Computed values

r²SCAN predicts that MgCuIn2 in Cmcm has a formation energy of -0.09 eV per atom.